Simulation summary

[HSE06 hybrid DFT] Cd3Zn5S5Se3 in Pm, monoclinic, Bi dopant on a Se site (next to 3 Cd and 1 Zn), 1-in-6 replacement (remark: doubtful: it includes the strain energy of another functional's geometry): substitutional energy = 3.07 eV
[HSE06 hybrid DFT] IrRhCoCu in P3m1, trigonal, (11-20) surface plane, t_film = 6.6 Å: total magnetic moment per atom = 0.87 Bohr magnetons per atom
[rVV10] Pt2S3Se in P2/m, monoclinic, ultrathin sheet, layer count 2: valence band maximum below the vacuum level = 5.63 eV
[DFT-LDA] HfP2O6Cl2 in P-3m1, trigonal: calculated Eg = 4.38 eV
[MACE-MPA-0 (machine-learned potential)] Mg2Au3Ag3Hg in Cm: Debye temperature (elastic) = 175.7 K
[rev-vdW-DF2] CoNiCu in P4/nmm, tetragonal, (100) surface plane, t_film = 3.7 Å: density of states within about 0.2 eV of the Fermi energy = 0.986 states/eV per atom, spin polarization near the Fermi level = -68.01 %, maximum site-projected spin moment = 1.829 μB
[GGA-PBEsol] ZrRuPdGa in I-4m2, tetragonal: average volume per atom = 15.5 Å³ per atom
[GGA-PBEsol] Nb2IrPd in P4/mmm, tetragonal, (110) surface plane, t_film = 6.0 Å: density of states within about 0.2 eV of the Fermi energy = 0.886 states/eV per atom
[r2SCAN meta-GGA] Ta2Zn3Al3 in Pmmm, orthorhombic, neutral Al-on-Ta antisite defect, 32 atoms/cell: mean outward relaxation of the nearest neighbours around the defect = -0.030 Å, largest displacement of a host atom = 0.050 Å
[PET-OMat-S (machine-learned potential)] Ba4Pd8As4BiSb3 in Amm2: average volume per atom = 23.8 Å³ per atom
[rVV10] WSe6ICl6 in P-1, neutral Se vacancy (site 2 of 3), 28-atom cell: density of states within about 0.4 eV of the Fermi energy = 0.586 states/eV per atom
[HSE12] FeBi2 in I4/mcm, tetragonal: density of states within about 0.2 eV of the Fermi energy = 0.368 states/eV per atom, spin polarization near the Fermi level = 1.10 %, maximum site-projected spin moment = 3.172 μB